Simulation summary

Calculations on CaCoO₃ in Cmcm with r2SCAN yield an average volume per atom of 9.9 A^3/atom.